DFT results

PBE0-1/3 run on Lu₂ZnO₄ (C2/m, monoclinic), aluminum substitutional on zinc, substituted fraction x = 1/4 finished: calculated E_LUMO − E_HOMO = 2.408 eV, total spin magnetic moment of the cell = 1 Bohr magnetons, maximum spin magnetic moment on a single atom = 0.071 Bohr magnetons